{"compound": "La3ZnCd2", "space_group": "P4/mmm", "method": "PBEsol", "C33 [GPa]": 63.59, "C44 [GPa]": 37.16, "isotropically averaged Drude plasma energy [eV]": 3.617, "intraband plasma frequency ω_p (E ∥ ab) [eV]": 3.613, "Drude plasma energy ħω_p along the c axis [eV]": 3.624, "direction-averaged ρλ [10⁻¹⁶ Ω m²]": 16.49}
{"compound": "Cd2HgZnTe4", "space_group": "P-4m2", "method": "PBEsol", "C33 [GPa]": 56.89, "C44 [GPa]": 21.90, "Poisson's ratio (Voigt–Reuss–Hill average)": 0.337, "longitudinal sound velocity v_l (polycrystalline) [km s⁻¹]": 3.198, "transverse sound velocity v_t of the polycrystalline aggregate [km s⁻¹]": 1.585, "θ_D from elastic constants [K]": 165.6}
{"compound": "Sr₂NaLaIr", "space_group": "#123", "method": "PBEsol", "C33 [GPa]": 99.79, "C44 [GPa]": 13.71, "isotropically averaged Drude plasma energy [eV]": 2.869, "intraband plasma frequency ω_p (E ∥ ab) [eV]": 2.873, "Drude plasma energy ħω_p along the c axis [eV]": 2.860, "direction-averaged ρλ [10⁻¹⁶ Ω m²]": 28.78}
{"compound": "Rb₂HfBr₆", "space_group": "#87", "method": "r²SCAN", "C33 [GPa]": 14.50, "C44 [GPa]": 5.32, "Poisson's ratio (Voigt–Reuss–Hill average)": 0.319, "longitudinal sound velocity v_l (polycrystalline) [km s⁻¹]": 2.060, "transverse sound velocity v_t of the polycrystalline aggregate [km s⁻¹]": 1.062, "θ_D from elastic constants [K]": 108.7}